DFT results

1. K2TeI4 [P4/mmm, no. 123], nonmagnetic calculation: r2SCAN enthalpy of formation -1.01 eV per atom
2. YSb3 [Pm-3m, no. 221]: r2SCAN, from the optical spectrum plasma frequency of the conduction electrons 7.64 eV
3. Ta3SnH2 [Ama2, no. 40]: r2SCAN density 13.98 g/cm3, formation energy with respect to competing phases 61 meV/atom, energy of cohesion 5.42 eV per atom, total DOS at the Fermi energy 0.29 per eV per atom
4. Ba2MgMoO6 [Fm-3m, no. 225]: HSE06 enthalpy of formation -2.67 eV per atom
5. TlCrF4 [P4/mmm, no. 123]: r2SCAN net magnetic moment μ 0.00 Bohr magnetons per atom
6. AuSbTe [C2/c, no. 15]: HSE06 theoretical E_g^dir 0.81 eV
7. KTmPb2 [P4/mmm], no spin: r2SCAN density 8.39 g/cm3, total DOS at the Fermi energy 0.437 per eV per atom
8. Ca2ReH6 [Fm-3m, no. 225]: r2SCAN frequency of the highest optical mode at q = 0 neglecting LO–TO splitting 1882 cm-1, lowest optical phonon frequency 161 cm-1, vibrational frequency of hydrogen moving in phase with its own copies 1128 cm-1
9. rock-salt copper monobromide: r2SCAN, of the electrons alone, at long wavelengths optical refractive index 2.626, birefringence 0.000 [measured: CuBr (cubic, F-43m): refractive index 2.011 (at 1064 nm)]
10. Mg3Ir [P63/mmc, no. 194]: PBE density 5.85 g/cm3, formation energy with respect to competing phases 16 meV/atom, energy of cohesion 3.27 eV per atom, total DOS at the Fermi energy 0.37 per eV per atom
11. Hf2SnB3 [P-6m2]: r2SCAN electrical resistivity due to phonon scattering at 300 K along the least resistive direction 9.33 micro-ohm cm, ratio of the largest to the smallest principal resistivity 6.65, ρ_ph(77 K) from Ziman's formula with r2SCAN 1.97 micro-ohm cm, phonon-limited temperature coefficient of resistivity α (r2SCAN, 300 K) 0.40 % per K, Drude relaxation time at 300 K (r2SCAN) 24.8 fs, r2SCAN plasma frequency 3.90 eV
12. Y2O3 [R-3c]: Slack's formula on r2SCAN's elastic constants lattice thermal conductivity estimated with the Slack equation at 300 K 8.8 W/m·K [measured: Y2O3 (Ia-3): thermal conductivity 13.4 W/(m K) (single crystal, undoped)]